Density: calculated and measured

monoclinic KClO3
- calculated, DFT-PBEsol: 2.359 g/cm³
- calculated, DFT-HSE06: 2.24 g/cm³
- calculated, DFT-r2SCAN: 2.39 g/cm³
- experiment: 2.338 g/cm³ (monoclinic)

rhombohedral GaF3
- calculated, DFT-HSE06: 4.303 g/cm³
- calculated, DFT-PBE: 4.204 g/cm³
- calculated, DFT-r2SCAN: 4.563 g/cm³
- experiment: 4.47 g/cm³ (298 K)
- experiment: 4.475 g/cm³
- experiment: 4.5 g/cm³

γ-VH2 (Fm-3m)
- calculated, DFT-PBEsol: 4.871 g/cm³
- calculated, DFT-PBE: 4.717 g/cm³
- calculated, DFT-r2SCAN: 4.79 g/cm³
- experiment: 4.51 g/cm³
- experiment: 4.55 g/cm³

delta-Pd2Al3
- calculated, DFT-PBE: 6.002 g/cm³
- calculated, DFT-r2SCAN: 6.139 g/cm³
- calculated, DFT-PBEsol: 6.183 g/cm³
- experiment: 6.132 g/cm³ (X-ray)

cubic SrFeO3 (Pm-3m)
- calculated, BEEF-vdW: 5.51 g/cm³
- calculated, PBE+U: 5.41 g/cm³
- experiment: 5.488 g/cm³ (perovskite, from unit-cell volume)

Pr2O2S (P-3m1)
- calculated, DFT-PBEsol: 6.582 g/cm³
- calculated, r2SCAN+rVV10: 6.03 g/cm³
- calculated, DFT-r2SCAN: 5.97 g/cm³
- experiment: 6.16 g/cm³ (hexagonal)
- experiment: 6.21 g/cm³ (293 K)

α′H-Ca2SiO4 (Pnma)
- calculated, DFT-r2SCAN: 3.15 g/cm³
- calculated, r2SCAN0: 3.24 g/cm³
- experiment: 3.127 g/cm³ (α'H, high-temperature polymorph)
- experiment: 2.969 g/cm³ (olivine, X-ray cell)
- experiment: 2.97 g/cm³ (γ (olivine structure), 293 K)

BaMnF6 (R-3m)
- calculated, DFT-PBEsol: 4.698 g/cm³
- calculated, DFT-PBE: 4.4 g/cm³
- calculated, DFT-r2SCAN: 4.62 g/cm³
- experiment: 4.58 g/cm³ (BaGeF6 type, X-ray density)

Eu5Sn3S12 (Pmc21)
- calculated, DFT-r2SCAN: 5.4 g/cm³
- experiment: 5.28 g/cm³ (orthorhombic, directly measured)

hexagonal WC (P-6m2)
- calculated, DFT-PBE: 15.44 g/cm³
- calculated, DFT-PBEsol: 15.81 g/cm³
- calculated, DFT (LDA): 15.94 g/cm³
- experiment: 15.8 g/cm³ (hexagonal, X-ray density)
- experiment: 15.7 g/cm³ (α, hexagonal, 293 K)

Li7Ge2 (Cmmm)
- calculated, DFT-PBE: 2.36 g/cm³
- calculated, DFT-r2SCAN: 2.38 g/cm³
- experiment: 2.25 g/cm³

V3Sb2 (R-3m)
- calculated, DFT-PBEsol: 7.6 g/cm³
- calculated, DFT-r2SCAN: 7.394 g/cm³
- experiment: 7.27 g/cm³ (Fe3Sn2 type, X-ray density, X-ray diffraction)

orthorhombic Sb2Se3 (Pnma)
- calculated, r2SCAN+D3(BJ): 5.783 g/cm³
- calculated, DFT-PBE: 5.33 g/cm³
- calculated, DFT-r2SCAN: 5.44 g/cm³
- experiment: 5.81 g/cm³ (orthorhombic)
- experiment: 5.8 g/cm³ (orthorhombic)
- experiment: 5.84 g/cm³ (orthorhombic)

(NH4)2Mg(SO4)2·6H2O (P21/c)
- calculated, r2SCAN+rVV10: 1.79 g/cm³
- experiment: 1.723 g/cm³ (monoclinic)
- experiment: 1.72 g/cm³ (boussingaultite, given as specific gravity)

Ba(NO2)2·H2O (P65)
- calculated, DFT-r2SCAN: 3.22 g/cm³
- experiment: 3170 kg/m³, or 3.17 g/cm³ (293 K)
- experiment: 3.173 g/cm³ (303 K)

Cs2HgSn3Se8 (P212121)
- calculated, r2SCAN+rVV10: 5.17 g/cm³
- experiment: 5.194 g/cm³ (orthorhombic, calculated from X-ray cell)